Simulation summary

Mo(110)/orthorhombic perovskite-structured YAlO3(001) stack / r2SCAN+rVV10 (remark: this method failed a lab check: a work of adhesion's change between two substrates) / work of interfacial separation per unit area: 1.94 J/m2 / work of adhesion Wad (at most 2γ_metal): 1.94 J/m2 / wetting angle: 115 deg
RuGa on 3C-SiC(001) / r2SCAN with HSE06 band edges (remark: this method failed its lab check) / electron barrier height: 1.45 eV / hole barrier height: 0.78 eV
P63/mmc BN(0001) on a F-43m TiCoSb(110) substrate / r2SCAN+rVV10 with HSE06 band edges / band offset VBM(BN) − VBM(TiCoSb): -2.19 eV / band offset CBM(BN) − CBM(TiCoSb): 1.93 eV
Ag(001) on KCl(110) (rock salt structure) / r2SCAN+rVV10 / interface distance d_int: 2.80 Å
Fm-3m ScAs(100) grown on Cmc21 ZrGeTe4(010) / r2SCAN+rVV10 / minimum atom–atom distance between film and substrate: 2.95 Å / interface dipole (ID): 0.04 eV
Fd-3m ZnGa2O4(100) on a Pnma SrZrO3(010) substrate / r2SCAN+rVV10 with HSE06 band edges / band offset VBM(ZnGa2O4) − VBM(SrZrO3): -1.21 eV / band offset CBM(ZnGa2O4) − CBM(SrZrO3): -2.10 eV
Lu0.7Zr0.3O1.65 on a MoSe2 monolayer substrate / r²SCAN (remark: a learned potential made the glass; this method failed its lab check) / mass density of the insulator: 8.096 g/cm^3 / insulator ε∞: 3.914
Er–Ga2AsP(001) interface / r2SCAN with HSE06 band edges (remark: this method failed a lab check: a barrier's change between two contacts on one III–V crystal; this method failed a lab check: a barrier's change between two nitrides or other such compounds on Si or Ge; 4f levels left out) / electron barrier height: 0.86 eV / hole barrier height: 0.95 eV
Ti0.9Ga0.1O1.95 on a GaN substrate / r2SCAN with hybrid band edges (remark: a learned potential made the glass) / band offset VBM(GaN) − VBM(Ti0.9Ga0.1O1.95): 0.884 eV
Pd(001) contact on GaN(0001) with N replaced by Se at the interface, 0.71×10¹⁴ per cm² / r²SCAN (remark: an idealized interface; this method failed its lab check on Si and Ge) / ΔSBH for electrons (doped − undoped): -0.08 eV
amorphous SiO2/largely crystalline HfO2 with an oxide layer whose cations are 75% Te and 25% Sr / r²SCAN (remark: a learned potential made the glass) / threshold voltage shift: -0.873 V / increase in total thickness (Δd): 3.349 Å / energy per cation relative to the crystalline oxide: -0.597 eV
MoTe2 monolayer/Cu(111) interface / r2SCAN+rVV10 with HSE06 band edges (remark: this method failed a lab check: a barrier's change between two contacts, against spectra) / electron barrier height: 0.556 eV / hole barrier height: 0.82 eV